Computed values

HSE06 on r2SCAN geometries gives a hydroxyl's H at interstitial H (charge -1; with two electrons trapped on metals) in amorphous InGaZnO4 (remark: such values missed their lab check, which had only other elements; a learned potential made the glass; some sites may ionize in a larger cell; some sites aren't minima in HSE06; most sites include a lasting rearrangement of the glass; most sites are probably less stable than at charge +1) an average absolute value of C_Q(²H) across 64 sites of 0.243 MHz, a smallest absolute ²H quadrupole coupling constant C_Q among 64 sites of 0.149 MHz, a max. absolute ²H QCC (C_Q, 64 sites) of 0.308 MHz, a 1σ width of the distribution of ²H quadrupolar coupling (C_Q) magnitudes over 64 sites of 0.039 MHz and an average absolute quadrupolar coupling constant C_Q of H-2, 5 sites with its O bonded to 2 Ga of 0.234 MHz.